Computed values

BaSi$_{2}$ (Pnma), Si-site Ga (site 3 of 3), 1 of 16 replaced by PBE+D4 (remark: doubtful) -> total spin magnetic moment of the cell 0.220 μB, largest local magnetic moment (spin contribution) 0.077 μB
AlN (F-43m), Si substituting for N, 1 in 27 by r2SCAN -> total spin magnetic moment of the cell 1 μB, largest local magnetic moment (spin contribution) 0.191 μB
AlBN2 (P3m1), neutral Al vacancy, under -1% of biaxial strain in the (0001) plane, 36-atom cell by LDA -> total spin magnetic moment of the cell 1.074 μB, largest local magnetic moment (spin contribution) 0.306 μB
YAlO3 (R32), Ge substituting for Al, 1 in 8 by PBEsol -> total spin magnetic moment of the cell 1 μB, largest local magnetic moment (spin contribution) 0.185 μB